First-principles data

At the DFT-HSE06 level, Ti3Cu [No. 223] shows an E_form of 0.01 eV atom⁻¹.

According to DFT-PBEsol, TaCu5 [P-62m] has an elastic constant C33 of 300.5 GPa, an elastic constant C44 of 41.00 GPa, a direction-averaged ωp of 4.313 eV, an unscreened plasma energy in the basal plane of 4.588 eV, a bare c-axis plasma frequency ωp,c of 3.702 eV and a bulk resistivity × MFP, directional mean of 13.20 10⁻¹⁶ Ω m².